Calculated properties

At the r²SCAN level, As-for-Si substitution at the (211) twin boundary in C11b WSi₂ (substituting for Si 1.2 Å from the boundary plane, one solute atom per 0.85 nm²) (remark: not checked against measurements) shows a segregation energy from a substitutional site in bulk WSi2 (negative if bound) of -0.50 eV.